Calculated properties

When a sheet of CrGeTe3 (+1.2% biaxial strain in its plane) is calculated with PBEsol, the net magnetization is 0.60 Bohr magnetons per atom.
We ran RPBE on TaMo2N3 (P-6m2) and found that its theoretical energy band gap is 0.00 eV.
When rhombohedral ordered K0.5Li0.5NbSe3 (R32) is calculated with PBEsol, the crystal density is 4.963 g/cm³, the mean NN distance is 2.582 Å, the cell length a is 6.934 Å, the c lattice constant is 17.01 Å and the mean Se-site bond distance (CN = 2) is 2.539 Å.
We ran PBEsol on tetragonal ordered Sn0.5Ge0.25Si0.25O2 (I-4) and found that its theoretical energy band gap is 1.59 eV.
When K2AgFeF6 (Fm-3m) (+1% uniaxial strain along [111]) is calculated with PBE (remark: not the ground state; doubtful), the hole effective mass (harmonic mean over directions) is 1.173 m0.
When monoclinic Cd2ZnS3 (C2) ((001)-plane biaxial strain: +2%) is calculated with PBE, the theoretical energy band gap is 1.22 eV.
When orthorhombic LiCaCu4 (Cmmm) ((100)-plane biaxial strain: +1%) is calculated with PBE, the density of electronic states g(E) within roughly 0.2 eV on either side of the Fermi level is 0.395 states/eV per atom, the strain energy E_s is 0.792 meV atom⁻¹ and the mean in-plane stress σ_∥ (positive = tensile) is 0.819 GPa.
We ran PBE on Pt2Mo-type MoNi2 ((001)-plane biaxial strain: +2%) and found that its density of electronic states g(E) within roughly 0.2 eV on either side of the Fermi level is 0.755 states/eV per atom, its average Fermi velocity is 3.802 10⁵ m/s, its strain energy E_s is 12.53 meV atom⁻¹ and its mean in-plane stress σ_∥ (positive = tensile) is 8.307 GPa.
When rhombohedral Ni5CuSe6 (R-3) is calculated with MACE-MPA-0 (machine-learned potential), the Hill-averaged shear modulus G_H is 19.76 GPa, the aggregate Young's modulus Y (VRH) is 55.77 GPa, the c11 is 133.8 GPa, the c12 is 99.16 GPa, the c13 is 79.85 GPa and the c33 is 157.0 GPa.
We ran GW (G₀W₀@PBEsol) on cubic BaSnO3 (Pm-3m) and found that its theoretical energy band gap is 1.38 eV. As measured, it has a band gap of 3.1 eV (perovskite).
We ran PW91 on trigonal MgGeN2 (P3m1) and found that its c44 is 51.03 GPa.
When monoclinic ordered Ga0.25Al0.75N (Cm) ((001)-plane biaxial strain: -0.5%) is calculated with PBEsol, the cell length a is 11.39 Å, the lattice constant b is 3.115 Å, the c lattice constant is 5.425 Å, the crystal density is 4.040 g/cm³, the mean NN distance is 1.893 Å and the shortest Ga–neighbor distance in the first coordination shell is 1.929 Å.